Simulation summary

## tetragonal MgWPd6 (P4/mmm, tetragonal), neutral Pd-site vacancy (V_Pd) (next to 2 Mg, 8 Pd and 2 W), 32-atom supercell
r2SCAN+SOC results
mean density of states in a window of roughly ±0.4 eV centred on EF: 0.445 states/eV per atom

## Nb2RuPd5 (Pbam)
HISS results
mean density of states in a window of roughly ±0.4 eV centred on EF: 0.377 states/eV per atom

## rock-salt scandium nitride (Fm-3m, cubic), Mo replacing Sc (Mo_Sc), site fraction 1/16
PBEsol results
mean density of states in a window of roughly ±0.4 eV centred on EF: 0.194 states/eV per atom

## orthorhombic Sr2AuAg3Al4 (C222, orthorhombic)
r2SCAN+SOC results
mean density of states in a window of roughly ±0.4 eV centred on EF: 0.452 states/eV per atom

## rhombohedral W2TiSi2C5 (R3m, rhombohedral), neutral Si-site vacancy (V_Si) (site 2 of 2), 40-atom supercell
PBEsol results
mean density of states in a window of roughly ±0.4 eV centred on EF: 0.359 states/eV per atom

## hexagonal YPt2Ge (P6_3/mmc, hexagonal), neutral Pt-site vacancy (V_Pt), 32-atom supercell
PBEsol results
mean density of states in a window of roughly ±0.4 eV centred on EF: 0.429 states/eV per atom

## hexagonal BaCuSn (P6_3/mmc, hexagonal), neutral Sn-site vacancy (V_Sn), 24-atom supercell
HSE06 results
mean density of states in a window of roughly ±0.4 eV centred on EF: 0.423 states/eV per atom

## A15 Ta3Au, Co replacing Au (Co_Au), site fraction 1/8
PBEsol results
mean density of states in a window of roughly ±0.4 eV centred on EF: 1.089 states/eV per atom